DFT results

GaSb (110) covered by DyH2 (111) by r2SCAN+rVV10 → shortest nearest-neighbour distance across the interface 2.67 Å, interface dipole potential step ΔV -1.31 eV
Au (111)/SnWO4 (010) by r2SCAN+rVV10 with HSE06 band edges (remark: this method failed a lab check: a barrier's change between two metals on one substrate) → electron injection barrier 0.327 eV, hole injection barrier 1.45 eV
InxGa1−xSb (x = 0.1875)/Al0.5625Ga0.4375As0.375Sb0.625 heterostructure grown on GaSb(001) by HSE06 with spin–orbit coupling → ΔEc (Al0.5625Ga0.4375As0.375Sb0.625 relative to In0.1875Ga0.8125Sb) 0.271 eV, ΔEv (In0.1875Ga0.8125Sb relative to Al0.5625Ga0.4375As0.375Sb0.625) 0.411 eV, theoretical band gap of In0.1875Ga0.8125Sb 0.425 eV, theoretical band gap of Al0.5625Ga0.4375As0.375Sb0.625 1.11 eV
GaGeTe (0001) covered by HfTe2 (0001) by r2SCAN+rVV10 (remark: this method failed a lab check: work of separation) → W_sep 0.285 J/m²
In0.0625Al0.25Ga0.6875N/GaN heterostructure grown on GaN(0001) by HSE06 with spin–orbit coupling → ΔEc (GaN relative to In0.0625Al0.25Ga0.6875N) -0.107 eV, theoretical band gap of In0.0625Al0.25Ga0.6875N 3.47 eV, theoretical band gap of GaN 3.22 eV
AuSn (10-10) covered by CrSb (10-10) by r2SCAN+rVV10 → W_sep 1.78 J/m², shortest nearest-neighbour distance across the interface 2.82 Å, contact potential Vc 0.537 eV
ZnO/Mg0.375Cd0.0625Zn0.5625O on ZnO(10−10) by HSE06 with spin–orbit coupling → ΔEc (Mg0.375Cd0.0625Zn0.5625O relative to ZnO) 0.303 eV, theoretical band gap of ZnO 2.47 eV, theoretical band gap of Mg0.375Cd0.0625Zn0.5625O 3.08 eV
BP (110) covered by BeO (11-20) by r2SCAN+rVV10 → W_sep 0.0637 J/m², shortest nearest-neighbour distance across the interface 1.54 Å, interface dipole potential step ΔV -1.49 eV
hexagonal MoS2 (0001) covered by ScNi2 (111) by r2SCAN+rVV10 (remark: this method failed a lab check: work of separation) → W_sep 1.56 J/m²
Sc2Te3 (001)/BaSnO3 (110) heterointerface by r2SCAN+rVV10 with HSE06 band edges → ΔEv (Sc2Te3 relative to BaSnO3) 3.38 eV, ΔEc (Sc2Te3 relative to BaSnO3) 1.12 eV
vertical BN/SnS2 heterostructure of monolayers by r2SCAN+rVV10 with HSE06 band edges → ΔEc (BN relative to SnS2) 3.86 eV
Y3ZrN4 in Cmmm by r²SCAN → r2SCAN work of adhesion to Al(111) 1.11 J/m², wetting ratio with the aluminum (111) surface calculated using the r²SCAN meta-GGA 0.59
CaZrO3 (010)/MgSiAs2 (100) heterointerface by r2SCAN+rVV10 with HSE06 band edges → ΔEv (CaZrO3 relative to MgSiAs2) -3.17 eV, ΔEc (CaZrO3 relative to MgSiAs2) 0.705 eV
P4/nmm SnO(001) on Cmc21 SrBi2Ta2O9(100) by r2SCAN+rVV10 with HSE06 band edges → ΔEv (SnO relative to SrBi2Ta2O9) 3.12 eV, ΔEc (SnO relative to SrBi2Ta2O9) -0.373 eV
Fd-3m Ge(100) on P63/mmc K3P(0001) by r2SCAN+rVV10 → W_sep 1.20 J/m², shortest nearest-neighbour distance across the interface 2.38 Å, interface dipole potential step ΔV 2.87 eV
CaO (100) covered by AuZn (100), fit 2 by r2SCAN+rVV10 → shortest nearest-neighbour distance across the interface 2.09 Å, interface dipole potential step ΔV 2.97 eV
Cd4OS3 in P-43m by r²SCAN → ΔHf -0.85 eV/atom
WC (11-20) covered by NiTe2 (0001) by r2SCAN+rVV10 → W_sep 1.77 J/m², shortest nearest-neighbour distance across the interface 2.21 Å, contact potential Vc -0.133 eV
monoclinic BiVO4 (11-1) covered by La2O2S (01-11) by r2SCAN+rVV10 → W_sep 0.635 J/m², shortest nearest-neighbour distance across the interface 2.11 Å, interface dipole potential step ΔV -0.157 eV
AlGaN2 (010) [wurtzite (10-10)] covered by Ag3Sn (100) by r2SCAN+rVV10 (remark: this method failed a lab check: work of separation) → W_sep 1.58 J/m²
zinc-blende gallium bismuthide in F-43m by r2SCAN+rVV10 → rigidity modulus 24 GPa, modulus of elasticity in tension 61 GPa
Fm-3m Au(111) on P212121 As2O5(101) by r2SCAN+rVV10 (remark: this method failed a lab check: work of separation) → W_sep 0.725 J/m²
PtTe2 on WSTe by r2SCAN+rVV10 → interlayer binding energy 15.7 meV Å⁻², interface spacing 3.96 Å, potential step due to the interface dipole 0.146 eV
KF (100)/LiCl (100) heterointerface by r2SCAN+rVV10 with HSE06 band edges → ΔEv (KF relative to LiCl) -1.72 eV, ΔEc (KF relative to LiCl) -1.22 eV